Computed values

| Formula | Symmetry | Theory | Result |
|---|---|---|---|
| Ce3Sc4N8 | R-3m | DFT-r2SCAN | volume per atom 14.0 Å³ per atom |
| Zr5Pb2B8 | P3m1 | DFT-r2SCAN | crystal density 7.99 g/cm^3; E_compound − E_competing phases 169 meV atom⁻¹; cohesive energy Ec 6.30 eV atom⁻¹; DOS at the Fermi level 0.14 per eV per atom |
| Al8OsW11O48 | P1, #1 | DFT-r2SCAN | bulk modulus B0 45 GPa |
| KLaHf2S6 | Pmc2_1, #26 | r²SCAN+rVV10 | crystal density 5.22 g/cm^3; E_compound − E_competing phases 26 meV atom⁻¹; cohesive energy Ec 5.68 eV atom⁻¹ |